Within DFT-PBEsol, Hf2ZrTiN4 [C2/m] is found to have a density of states within about 0.2 eV of the Fermi level of 0.361 states/eV per atom.
CaSbSe3 [R-3] was studied in N12, where its electron effective mass equals 0.68 m_e.